Q: What does our DFT code (r2SCAN) give for 4H-SiC:Al ([Al] = 10^19.35 cm⁻³, growth temperature 2200 °C, anion share 1)?
A: The log₁₀ of the valence-band hole concentration in cm⁻³ is 18.59, the log10 of the compensating charge density in e/cm³ is 14.13 and the chemical potential excess over saturation is -1.23 eV.

Task: estimate the VASP (PBEsol with hybrid band edges) result for ZnTe, doped with 10^17.33 cm⁻³ Li, grown at 1000 °C with anion share 0.98.
Answer: log₁₀ of the valence-band hole concentration in cm⁻³ 17.92, acceptor level E_A 0.0447 eV, log₁₀ solid solubility (cm⁻³) 21.08 and chemical potential excess over saturation -0.929 eV

Q: What does VASP (PBEsol with hybrid band edges) give for GaP, doped with 10^18.3 cm⁻³ Mg, grown at 900 °C with anion share 0.6 and 10^0 bar of hydrogen?
A: The log₁₀ of the valence-band hole concentration in cm⁻³ is 18.15, the acceptor level E_A is 0.0392 eV, the log10 of the compensating charge density in e/cm³ is 17.01 and the chemical potential excess over saturation is 0.105 eV.

Task: estimate the DFT code (r2SCAN) result for Cd-doped GaSe (10^18.5 cm⁻³) grown at 900 °C with an anion share of 0.85.
Answer: log₁₀ of the valence-band hole concentration in cm⁻³ 17.86, log10 of the compensating charge density in e/cm³ 15.24, log₁₀ solid solubility (cm⁻³) 18.26 and chemical potential excess over saturation 0.0963 eV

Q: What does our DFT code (r2SCAN) give for SnS, doped with 10^18.6 cm⁻³ Na, grown at 400 °C with anion share 0.7?
A: The log₁₀ of the valence-band hole concentration in cm⁻³ is 19.57, the acceptor level E_A is 0.00141 eV and the chemical potential excess over saturation is -0.392 eV.

Task: estimate the VASP (PBEsol with hybrid band edges) result for Ge, doped with 10^19.88 cm⁻³ Ga, grown at 800 °C.
Answer: log₁₀ of the valence-band hole concentration in cm⁻³ 19.88, acceptor level E_A 0.00817 eV, log10 of the compensating charge density in e/cm³ 12.39, log₁₀ solid solubility (cm⁻³) 20.58 and chemical potential excess over saturation -0.442 eV

Task: estimate the HSE06 defect energies with mass action result for WS2, doped with 10^19.9 cm⁻³ Nb, grown at 900 °C with anion share 0.
Answer: log₁₀ of the valence-band hole concentration in cm⁻³ 18.87, log₁₀ solid solubility (cm⁻³) 20.09 and chemical potential excess over saturation -0.0973 eV

Q: What does HSE (33% exact exchange) defect energies in mass action give for beryllium-doped GaAs with a dopant concentration of 10^19.08 cm⁻³, annealed at 550 °C after growth at 880 °C, an anion share of 0.53 and a hydrogen partial pressure of 10^−1 bar?
A: The log₁₀ of the valence-band hole concentration in cm⁻³ is 19.08 and the log10 of the compensating charge density in e/cm³ is 14.34.